Calculated properties

Compound, Symmetry, Case, Functional, Remark, Result
Bi2AlFeO6, R3, +3% uniaxial strain along [0001], GGA-PBEsol, not the ground state, lattice constant a 5.452 Å; c-axis lattice parameter 13.96 Å; crystallographic density D_x 8.272 g cm⁻³; average nearest-neighbor distance 1.991 Å; min. Bi–1NN distance 2.282 Å; longest center-to-vertex distance in the Bi coordination polyhedron 2.487 Å
SnBiSbSe4, R3m, +1% uniaxial strain parallel to [0001], r²SCAN, -, lattice constant a 4.082 Å; c-axis lattice parameter 39.95 Å; crystallographic density D_x 6.612 g cm⁻³; average nearest-neighbor distance 2.833 Å; min. Se–1NN distance 2.792 Å; longest center-to-vertex distance in the Se coordination polyhedron 3.544 Å